First-principles data

Rb2Pd3ThS6 (Fmmm)
functional: r2SCAN+rVV10
field gradient Vzz (Th): -9.34 ×10²¹ V/m²
field gradient's asymmetry (Th): 0.27
quadrupole coupling size (Th): 702 MHz
highest NQR line (Th): 208 MHz

Ti6MnSn2 (P-62m)
functional: r2SCAN
plasma frequency: 1.58 eV
rms Fermi velocity: 1.61 ×10⁵ m/s
resistivity times mean free path: 34.1 ×10⁻¹⁶ Ω m²
lowest plasma frequency: 1.41 eV
highest plasma frequency: 1.88 eV
resistivity times mean free path along best axis: 28.0 ×10⁻¹⁶ Ω m²